{"compound": "TiN(111), with a full layer of O in the places of the next N, and H on one O in three", "system": "Mo atom (in C8H27MoN4; bonded to 4 N, and to O of the surface) of reacted Mo(NMe2)4 (turned into C8H27MoN4 (with H3 from the slab, on O)), coverage 1.08 per nm²", "method": "PBEsol ΔSCF on r²SCAN+rVV10 geometries", "remark": "its lab check passed, but had no case like this; an idealized termination; its calibration, in a metal, may not carry over; other products may be lower; less sure for a transition metal in a compound", "Fermi-referenced Mo 3d5/2 XPS binding energy calibrated to a single measured peak [eV]": 227.76}
{"compound": "subsurface F interstitial in Al(111)", "system": "2.0 F nm⁻², minimum-energy site for 2.15 Å ≤ depth ≤ 4.3 Å", "method": "BEEF-vdW on rescaled rev-vdW-DF2 geometries", "remark": "the same calculation in rev-vdW-DF2 missed its lab check on pure metals; reference state: has an imaginary mode, so a lower structure may lie near", "energy with respect to surface-adsorbed F [eV]": 1.87}
{"compound": "amorphous In-Ga-Zn-O (In:Ga:Zn = 1:1:4)", "system": "Zn atom (bonded to 4 O at 1.97 to 2.06 Å), quenched structure 2, no defects", "method": "HSE06 on r²SCAN geometries", "remark": "such values missed their lab check; a learned potential made the glass", "nuclear quadrupole coupling constant C_Q of ⁶⁷Zn [MHz]": -18.7}
{"compound": "gas-phase dissociative electron attachment e⁻ + WO2Et2 → W(O)Et2 + O⁻", "method": "r²SCAN-D4//ωB97X-D3(BJ)", "remark": "not checked against measurements; a ground state's spin is unsure", "thermochemical threshold E_th(0 K) [eV]": 6.42}
{"compound": "Co(0001) surface with a full monolayer of hydrogen adsorbed at fcc sites", "system": "reaction BuSH → SBu* + H* (by S-H scission; BuSH = butanethiol), 10 Pa gas pressure, 0.84 nm² cell", "method": "transition-state theory on rev-vdW-DF2//r²SCAN+rVV10", "remark": "this method missed its lab check on sticking probabilities", "Arrhenius activation energy of the reaction from the adsorbed state at 250 °C [eV]": 0.81, "log10[k(250 °C)/s⁻¹] for the adsorbed precursor state reacting": 3.8, "log10 of the rate constant of the reverse reaction in s⁻¹ at 250 °C": 12.5, "log10 γ (γ = reaction probability per collision) at 250 °C": -8.8}
{"compound": "α-cristobalite SiO2(101) slab with single (Q3) silanols at a coverage of 4.9 nm⁻²", "system": "O atom (in C4H13N2OSn; bonded to H and Sn; accepting an H bond from O, donating an H bond to O) of the adsorbed product of the step O-Sn(NMe2)3* + H2O → O-Sn(NMe2)2(OH)* + HNMe2 (earlier: Sn(NMe2)4 binds at O-H and loses NMe2 as HNMe2), adsorbed at a surface density of 0.61 × 10¹⁴ per cm²", "method": "r²SCAN ΔSCF on r²SCAN+rVV10 geometries", "remark": "its lab check passed, but had no case like this; the product may have lower forms", "binding energy E_b of the oxygen 1s level with respect to the vacuum level of the surface without adsorbates (calibrated to one measured line) [eV]": 537.74, "XPS chemical shift of O 1s from the substrate component [eV]": -0.23, "initial-state component of the O 1s binding energy shift with respect to the substrate line [eV]": 0.16, "core-hole screening contribution to the O 1s BE shift relative to the substrate signal [eV]": -0.39}
{"compound": "Si nitride Si-N bond cleavage by HF2⁻ (Si(NH2)2F-NHSiH3 cluster, aqueous phase)", "system": "associative pathway, 6 additional explicit waters, etchant concentration 1 mol/L", "method": "PBE0-D3(BJ)/SMD//B3LYP-D4", "remark": "this method missed its lab check; in ωB97M-V/SMD it lies below a neighboring minimum, so is no barrier from that side", "ΔG(TS2, 2 H transfers) vs. separated reactants at 25 °C [kJ mol⁻¹]": 3.8}
{"compound": "attack of H3PO4(aq) that breaks the Si–N bond of Si(NH2)2(OH)-N(SiH3)2 (a cluster representing silicon nitride)", "system": "associative pathway, 3 additional explicit waters, etchant concentration 1 mol/L", "method": "ωB97M-V/C-PCM//B3LYP-D4", "remark": "this method missed its lab check; probably overstates the barrier, as another protonated group would leave first; ωB97M-V's Si-N barriers are far below those from measured etch rates", "Δ‡G at 25 °C (greatest increase from the reactants or any preceding local minimum, counting those off the path) [kJ mol⁻¹]": 50.0, "lg(k/s⁻¹) per bond from Eyring theory at 25 °C and c(etchant) = 1 mol/L": 4.0}